Computed values

Task: estimate the MACE-MPA-0 (machine-learned potential) result for a Pt-on-Ni substitution (Pt<sub>Ni</sub>) in TiNiSi<sub>4</sub> (P4/mmm) (1 in every 4 substituted).
Answer: substitutional energy -0.14 eV

Q: What does DFT (PBE) give for the Sc<sub>5</sub>AlN<sub>6</sub>(100) surface (C2/m) (9.4-Å-thick slab)?
A: The electron affinity is 2.61 eV.